Simulation summary

At the rev-vdW-DF2 level, a Zn atom occupying a Si lattice site (Zn_Si) (next to 6 Ni and 3 Pd) in Ni1 Pd1 Si1 in P31m (1 in 9) (remark: doubtful: it includes the strain energy of another functional's geometry) shows a substitution energy of 1.70 eV.